First-principles data

thermal ALD of Mo3Si on Si-terminated Mo3Si(110) from MoH2Cp2, then Si2H6 (doses: 10 Pa for 2 s then 100 Pa for 10 s, with 5 s purges) was studied in a mean-field microkinetic model on rev-vdW-DF2 (worse than guessing on published processes) (remark: this model missed its lab check; growth from the precursor alone may be false; the model has no sink for the precursor's carbon, so any that stays limits growth; no growth of Mo3Si, with solid SiC favoured; that may be false, as this functional puts deposition too far uphill), where its net Mo growth per cycle (100 °C) equals 0.00 atoms/nm² and its net Si growth per cycle (100 °C) equals 0.00 atoms/nm².
thermal ABC-type ALD of MoSi2 (A = Mo(CO)6, B = SiH4, C = H2) on Si-terminated tetragonal MoSi2(112) (doses: 10 Pa for 2 s then 100 Pa for 10 s then 100 Pa for 10 s, with 5 s purges) was studied in a mean-field microkinetic model on RPBE//rev-vdW-DF2 (worse than guessing on published processes) (remark: this model missed its lab check; the model has no sink for the precursor's carbon, so any that stays limits growth; saturation is unsure, as dense layers rebuild the surface; no growth of MoSi2; that may be false, as this functional puts deposition too far uphill), where its net Mo growth per cycle (100 °C) equals 0.00 atoms/nm², its net Si growth per cycle (100 °C) equals 0.00 atoms/nm², its net Mo growth per cycle (200 °C) equals 0.00 atoms/nm², its net Si growth per cycle (200 °C) equals 0.00 atoms/nm², its net Mo growth per cycle (300 °C) equals 0.00 atoms/nm² and its net Si growth per cycle (300 °C) equals 0.00 atoms/nm².
Within a mean-field microkinetic model on RPBE//rev-vdW-DF2 (worse than guessing on published processes), the two-step (EtCp)2MoH2–CH3CH(CH3)OH sequence for thermal ALD of Mo on Mo(110) (doses: 10 Pa for 2 s then 100 Pa for 10 s, with 5 s purges) (remark: this model missed its lab check; the precursor already loosens a ligand as it lands; the model has no sink for the precursor's carbon, so any that stays limits growth; no growth of Mo, with solid Mo2C favoured; that may be false, as this functional puts deposition too far uphill) is found to have a net Mo growth per cycle (100 °C) of 0.00 atoms/nm².